DFT results

Compound & Symmetry & Method & Result \\
\hline
Cs$_{3}$H$_{2}$F & Immm, no. 71 & r2SCAN meta-GGA & V/N 30.2 Å³/atom \\
Cs2SrMnI6 & Fm-3m & GGA-PBEsol & K$_{0}$ 19 GPa \\